LDA gives Ta₆Ga₂Ge₉As(10-1) in C2, No. 5 an E_vac − E_F of 4.56 eV.
r²SCAN gives Cu₄AgAu₃(112) in I4/mmm, No. 139 an E_vac − E_F of 4.67 eV.
r²SCAN gives ScTi₂Mo₂Ru₂(11-20) in R-3m, No. 166 an E_vac − E_F of 4.33 eV.
r²SCAN gives Zr₂Au₂N(0001) in R-3m, No. 166 an E_vac − E_F of 3.74 eV.